## scandium silver selenide ScAgSe2 in No. 164, +0.75% (10-10) biaxial strain
HSE06 results
unit cell dimension c: 6.724 Å
density: 5.834 g/cm³
average distance from each atom to its closest neighbor: 2.757 Å
shortest Ag–neighbor distance in the first coordination shell: 2.875 Å
longest Ag bond length in the first coordination shell: 2.910 Å
out-of-plane strain ε⊥ for the (10-10) orientation: -0.625 %
measured: unstrained ScAgSe2 (orthorhombic, AgErSe2 type, P212121): density 5.33 g/cm³ (X-ray density)